Computed values

Task: estimate the harmonic transition-state theory on r2SCAN+rVV10//rev-vdW-DF2 result for the reaction (Cp)* → cyclo[CCHCHCHCH]* + H* on Ru(0001) (remark: the same calculation in rev-vdW-DF2 missed its lab check on barriers).
Answer: log10 of the forward rate constant in s⁻¹ at 200 °C 4.9, log10 of the forward rate constant in s⁻¹ at 300 °C 6.4, log10 of the forward rate constant in s⁻¹ at 400 °C 7.4 and log₁₀(k_−1/s⁻¹), reverse step, per site with θ = 1 for each reacting adsorbate, T = 300 °C 8.0

Q: What does harmonic transition-state theory on optB88-vdW//rev-vdW-DF2 give for the reaction of adsorbed MoO2(NH2) to form adsorbed MoO(NH)(OH) at the molybdenum/nitrogen-terminated (001) face of beta-phase Mo2N (remark: the same calculation in rev-vdW-DF2 missed its lab check on barriers)?
A: The log10 of the forward rate constant in s⁻¹ at 200 °C is -2.4, the log10 of the forward rate constant in s⁻¹ at 300 °C is 0.3, the log10 of the forward rate constant in s⁻¹ at 400 °C is 2.2 and the log10(k_−1/s⁻¹), reverse step, T = 300 °C is 5.8.

Task: estimate the harmonic transition-state theory on rev-vdW-DF2 result for the fragmentation of adsorbed SiI2N(CH3)2 into N(CH3)2 and SiI2 adspecies on Si-terminated t-MoSi2(112) (remark: this method missed its lab check on barriers).
Answer: log10 of the forward rate constant in s⁻¹ at 200 °C 10.9, log10 of the forward rate constant in s⁻¹ at 300 °C 11.3 and log10 of the forward rate constant in s⁻¹ at 400 °C 11.6

Q: What does harmonic transition-state theory on r2SCAN+rVV10//rev-vdW-DF2 give for the reaction Si3H8* + Cl* → SiH3SiH2SiH2* + HCl* on Sc/Si-terminated ScSi(010) (axes c < a < b) (remark: the same calculation in rev-vdW-DF2 missed its lab check on barriers; the program warned about an electronic state; freeing the products takes more than this barrier; only an estimate, as no saddle converged; a reactant or product has no intact minimum)?
A: The log10 of the forward rate coefficient in s⁻¹ per surface site at 200 °C, for unit coverages of the reactants is -9.8, the log10 of the forward rate coefficient in s⁻¹ per surface site at 300 °C, for unit coverages of the reactants is -5.5 and the log10 of the forward rate coefficient in s⁻¹ per surface site at 400 °C, for unit coverages of the reactants is -2.5.

Q: What does harmonic transition-state theory on RPBE//rev-vdW-DF2 give for the surface reaction Ir(CH2CHCH2)(CH2CCH2)(a) → Ir(CH2CHCH2)(a) + CH2CCH2(a) over Si-terminated IrSi(011) (axes b < a < c)?
A: The log10 of the forward rate constant in s⁻¹ at 200 °C is 5.2, the log10 of the forward rate constant in s⁻¹ at 300 °C is 6.5, the log10 of the forward rate constant in s⁻¹ at 400 °C is 7.5 and the log₁₀(k_−1/s⁻¹), reverse step, per site with θ = 1 for each reacting adsorbate, T = 300 °C is 8.0.

Q: What does harmonic transition-state theory on r2SCAN+rVV10//rev-vdW-DF2 give for C6* (chain) → CCCC* + C2* on Mo(110) (chain-C6: a chain of bare carbon atoms) (remark: the same calculation in rev-vdW-DF2 missed its lab check on barriers)?
A: The log10 of the forward rate constant in s⁻¹ at 200 °C is 6.5, the log10 of the forward rate constant in s⁻¹ at 300 °C is 7.7, the log10 of the forward rate constant in s⁻¹ at 400 °C is 8.6 and the log₁₀(k_−1/s⁻¹), reverse step, per site with θ = 1 for each reacting adsorbate, T = 300 °C is -0.9.

Q: What does harmonic transition-state theory on RPBE//rev-vdW-DF2 give for Rh(acac)2* + O* → Rh(CH3C(O)CHC(CH2)O)(acac)* + OH* on Rh(111) (acac: acetylacetonate)?
A: The log10 of the forward rate coefficient in s⁻¹ per surface site at 200 °C, for unit coverages of the reactants is 3.8, the log10 of the forward rate coefficient in s⁻¹ per surface site at 300 °C, for unit coverages of the reactants is 5.4, the log10 of the forward rate coefficient in s⁻¹ per surface site at 400 °C, for unit coverages of the reactants is 6.6 and the log₁₀(k_−1/s⁻¹), reverse step, per site with θ = 1 for each reacting adsorbate, T = 300 °C is 5.1.

Task: estimate the harmonic transition-state theory on r2SCAN+rVV10//rev-vdW-DF2 result for the decomposition CH2CHCCH* → CH2CHCC* + H* over Si-terminated PtSi(011), indexed with b < a < c (remark: the same calculation in rev-vdW-DF2 missed its lab check on barriers).
Answer: log10 of the forward rate constant in s⁻¹ at 200 °C -7.6, log10 of the forward rate constant in s⁻¹ at 300 °C -4.0, log10 of the forward rate constant in s⁻¹ at 400 °C -1.4 and base-10 logarithm of the reactive sticking coefficient at 300 °C 0.0

Task: estimate the harmonic transition-state theory on RPBE//rev-vdW-DF2 result for the reaction RuF5* + Si* → RuF4* + SiF* on Ru/Si-terminated CsCl-type RuSi(110) (remark: the barrier may be too low, as DFT didn't follow the whole path).
Answer: log10 of the forward rate coefficient in s⁻¹ per surface site at 200 °C, for unit coverages of the reactants -2.2, log10 of the forward rate coefficient in s⁻¹ per surface site at 300 °C, for unit coverages of the reactants -0.1, log10 of the forward rate coefficient in s⁻¹ per surface site at 400 °C, for unit coverages of the reactants 1.3 and log₁₀(k_−1/s⁻¹), reverse step, per site with θ = 1 for each reacting adsorbate, T = 300 °C -9.2

Task: estimate the harmonic transition-state theory on optB88-vdW//rev-vdW-DF2 result for the reaction TiCpNCl* → TiCpCl* + N* on N/Ti-terminated TiN(100) (remark: the same calculation in rev-vdW-DF2 missed its lab check on barriers).
Answer: log10 of the forward rate constant in s⁻¹ at 200 °C -14.9, log10 of the forward rate constant in s⁻¹ at 300 °C -10.1, log10 of the forward rate constant in s⁻¹ at 400 °C -6.7 and log₁₀(k_−1/s⁻¹), reverse step, per site with θ = 1 for each reacting adsorbate, T = 300 °C 11.3

Q: What does harmonic transition-state theory on RPBE//rev-vdW-DF2 give for the reaction C2H5* → CH3CH* + H* on Si-terminated TiSi(210) (axes b < c < a) (remark: the barrier may be too low, as DFT didn't follow the whole path)?
A: The log10 of the forward rate constant in s⁻¹ at 200 °C is 4.0, the log10 of the forward rate constant in s⁻¹ at 300 °C is 5.5, the log10 of the forward rate constant in s⁻¹ at 400 °C is 6.5 and the log₁₀(k_−1/s⁻¹), reverse step, per site with θ = 1 for each reacting adsorbate, T = 300 °C is 5.8.

Q: What does harmonic transition-state theory on rev-vdW-DF2 give for the elementary step SiHCl* + * → SiH* + Cl* on CoSi2(111) with Si termination (remark: this method missed its lab check on barriers; the barrier may be too low, as DFT didn't follow the whole path)?
A: The log10 of the forward rate constant in s⁻¹ at 200 °C is 4.5, the log10 of the forward rate constant in s⁻¹ at 300 °C is 5.9, the log10 of the forward rate constant in s⁻¹ at 400 °C is 6.9 and the log₁₀(k_−1/s⁻¹), reverse step, per site with θ = 1 for each reacting adsorbate, T = 300 °C is 7.0.